amorphous In-Ga oxide (In:Ga = 1:1), H atom (neighbours In at 1.78 Å (which has 4 O); nearest O at 2.85 and 2.88 Å) at an O vacancy holding one H (charge -1; as H on metal; the missing O was bonded to 2 In and 2 Ga; nearest metals Ga at 2.3 Å, In at 2.3 Å, Ga at 2.5 Å, In at 2.7 Å and Ga at 2.8 Å) by LAK on r²SCAN geometries (remark: such values missed their lab check, which had only other elements; a learned potential made the glass; it may ionize in a larger cell; metals trap two of the electrons, and in HSE06 such forms are almost never as stable as charge +1) -> ²H NMR quadrupolar coupling parameter C_Q 0.056 MHz, EFG tensor asymmetry 0.06
amorphous indium-gallium oxide (2:1 In:Ga), H atom (neighbours Ga at 1.59 Å (which has 3 O); nearest O at 2.61 and 2.66 Å) at an O vacancy holding two H (charge +2; as one H on metal and a hydroxyl; the missing O was bonded to 1 In and 2 Ga; nearest metals Ga at 2.0 Å, Ga at 2.1 Å, In at 2.4 Å, In at 3.0 Å and Ga at 3.7 Å) by LAK on r²SCAN geometries (remark: such values missed their lab check, which had only other elements; a learned potential made the glass) -> ²H NMR quadrupolar coupling parameter C_Q 0.074 MHz, EFG tensor asymmetry 0.17
non-crystalline In₂O₃, H atom (neighbours In at 1.82 Å (which has 3 O), In at 2.04 Å (4 O); nearest O at 2.64 and 2.67 Å; H at 2.29 Å) at an O vacancy holding two H (charge 0; as two H on metals; the missing O was bonded to 3 In; nearest metals In at 2.2 Å, In at 2.3 Å, In at 2.4 Å, In at 3.2 Å and In at 3.2 Å) by LAK on r²SCAN geometries (remark: such values missed their lab check, which had only other elements; a learned potential made the glass) -> ²H NMR quadrupolar coupling parameter C_Q 0.069 MHz, EFG tensor asymmetry 0.10
amorphous Ga2O3, H atom (neighbours Ga at 1.78 Å (which has 4 O), Ga at 1.78 Å (4 O); nearest O at 2.57 and 2.58 Å) at an O vacancy holding one H (charge +1; as H on metal; the missing O was bonded to 3 Ga; nearest metals Ga at 1.8 Å, Ga at 2.2 Å, Ga at 2.3 Å, Ga at 3.1 Å and Ga at 3.6 Å) by LAK on r²SCAN geometries (remark: such values missed their lab check, which had only other elements; a learned potential made the glass) -> ²H NMR quadrupolar coupling parameter C_Q 0.068 MHz, EFG tensor asymmetry 0.18
amorphous indium-gallium oxide (3:1 In:Ga), H atom (of a hydroxyl; nearest O at 1.013 and 1.56 Å; its O has In at 2.25 Å (which has 5 O), In at 2.28 Å (6 O), In at 2.36 Å (7 O)) at interstitial H (charge -1; as a hydroxyl; nearest metals In at 2.5 Å, In at 2.5 Å, In at 2.6 Å, In at 2.8 Å and In at 3.2 Å) by r2SCAN (remark: such values missed their lab check, which had only other elements; a learned potential made the glass; metals trap two of the electrons, and in HSE06 such forms are almost never as stable as charge +1; includes a lasting rearrangement of the glass) -> ²H NMR quadrupolar coupling parameter C_Q 0.161 MHz, EFG tensor asymmetry 0.08
amorphous Ga-Zn oxide (Ga:Zn = 5:1), H atom (of a hydroxyl; nearest O at 0.981 and 1.89 Å; its O has Ga at 2.03 Å (which has 4 O), Ga at 2.10 Å (5 O), Zn at 2.36 Å (5 O)) at interstitial H (charge +1; as a hydroxyl; nearest metals Ga at 2.4 Å, Ga at 2.4 Å, Ga at 2.5 Å, Ga at 2.9 Å and Zn at 3.1 Å) by HSE06 on r²SCAN geometries (remark: such values missed their lab check, which had only other elements; a learned potential made the glass) -> ²H NMR quadrupolar coupling parameter C_Q 0.248 MHz, EFG tensor asymmetry 0.11
amorphous oxide with a metal composition of In:Ga:Zn = 2:3:1, H atom (neighbours Zn at 1.82 Å (which has 3 O), In at 2.05 Å (5 O); nearest O at 2.47 and 2.51 Å) at an O vacancy with one H 2.5 Å away (charge -1; as H on metal; the missing O was bonded to 2 In, 1 Ga and 1 Zn; the metals nearest to the vacant site are In at 1.6 Å, Ga at 1.7 Å, Zn at 2.3 Å, In at 2.6 Å and In at 3.5 Å) by LAK on r²SCAN geometries (remark: such values missed their lab check, which had only other elements; a learned potential made the glass; metals trap two of the electrons, and in HSE06 such forms are almost never as stable as charge +1) -> ²H NMR quadrupolar coupling parameter C_Q 0.035 MHz, EFG tensor asymmetry 0.54
amorphous oxide with a metal composition of In:Ga:Zn = 10:1:1, H atom (of a hydroxyl; nearest O at 0.968 and 2.57 Å; its O has Zn at 2.02 Å (which has 4 O), In at 2.31 Å (6 O), In at 2.33 Å (6 O)) at an O vacancy holding two H (charge +2; as one H on metal and a hydroxyl; the missing O was bonded to 2 Ga and 1 Zn; nearest metals Ga at 1.8 Å, Zn at 1.9 Å, Ga at 2.8 Å, Ga at 3.2 Å and In at 3.5 Å) by HSE06 on r²SCAN geometries (remark: such values missed their lab check, which had only other elements; a learned potential made the glass) -> ²H NMR quadrupolar coupling parameter C_Q 0.298 MHz, EFG tensor asymmetry 0.02